First-principles data

monoclinic FeCoNi4 intermetallic in P21/m, monoclinic; r2SCAN meta-GGA; magnetization 1.36 T; electron spin polarisation at εF -73 %